Simulation summary

We ran HSE06 on a C monovacancy adjacent to P replacing C in 4H-CSi (4H polytype, charge 0, spin 1/2, on the hexagonal site of C and the quasi-cubic site of C, about Cs symmetry, nucleus: C with 4 Si at 1.87 to 1.95 Å, 3.58 Å from the atom with the most spin, mean of 2 alike) (remark: this charge is never the stable one) and found that its ¹³C hyperfine tensor eigenvalue with the smallest absolute value is 19.2 MHz, its middle principal component of the carbon-13 HFC tensor (ordered by magnitude) is 19.5 MHz, its principal ¹³C hyperfine coupling constant of largest magnitude is 29.0 MHz and its core-polarization correction to the ¹³C Fermi-contact hyperfine coupling is -3.01 MHz.